First-principles data

With PBEsol, we obtain for AgHg2GaSe4 (No. 121) a polycrystalline shear modulus in the Voigt-Reuss-Hill approximation of 16.29 GPa, a Hill-averaged Young's modulus of 44.52 GPa, an elastic modulus C11 of 69.40 GPa, an elastic modulus C12 of 49.67 GPa, an elastic modulus C13 of 49.15 GPa and an elastic modulus C33 of 65.96 GPa.